Computed values

formula & system & functional & remark & local s spin magnetization inside the PAW sphere [electrons] \\
\hline
amorphous In-Zn mixed oxide with a molar In-to-Zn ratio of 1:3 & H atom (neighbours Zn at 1.70 Å (which has 3 O), In at 2.03 Å (5 O); nearest O at 2.49 and 2.59 Å; H at 1.84 Å) at an O vacancy holding two H (charge +1; as two H on metals; the missing O was bonded to 2 In and 2 Zn; nearest metals Zn at 1.8 Å, Zn at 2.4 Å, In at 2.5 Å, In at 2.6 Å and Zn at 2.7 Å) & HSE06 on r2SCAN geometries & a learned potential made the glass; the structure isn't a minimum in HSE06; this form is never the stable one in HSE06 & 0.174 \\